According to DD-PBE0 on HSE06 geometries, a mercury substitutional on silicon in β-Si₃N₄ (charge 0, spin 1, about Cs symmetry, nucleus: N with 2 Si at 1.71 Å and 1 Hg at 2.16 Å, 3.15 Å from the atom with the most spin) has a ¹⁴N isotropic hyperfine coupling constant of 8.74 MHz, an axial part b of the ¹⁴N hyperfine interaction (A∥ = a_iso + 2b) of 14.2 MHz, a C_Q(¹⁴N) of 4.27 MHz and an atomic spin population (Voronoi partitioning) of 0.555 electrons.
According to RPBE, ZrN (Fm-3m) (under a constant hydrostatic pressure of 8 GPa, in tension along [100], other stresses relaxed, stress and strain counted from the hydrostatic state) (remark: past the first instability in r2SCAN) has a true tensile stress at 10% strain of 30.6 GPa, a true tensile stress at 12.5% strain of 31.6 GPa, a true tensile stress at 15% strain of 31.2 GPa and a true tensile stress at 17.5% strain of 30.3 GPa.
At the r²SCAN with semicore states level, an O atom (bonded to 3 In and 1 Zn at 2.02 to 2.26 Å) in a-InZnO (In:Zn = 1:2) (quenched, defect-free, sample ID 3) (remark: such values missed their lab check; a learned potential made the glass) shows a ¹⁷O NMR quadrupolar coupling parameter C_Q of -2.68 MHz.
According to PW6B95-D3(BJ)//ωB97X-D3(BJ), the gas-phase ligand exchange TaCp(CO)4 + Al(CH3)3 → Ta(CH3)(CO)4 + Al(CH3)2Cp (remark: not checked against measurements) has an enthalpy of reaction at 298 K of 224.4 kJ mol⁻¹.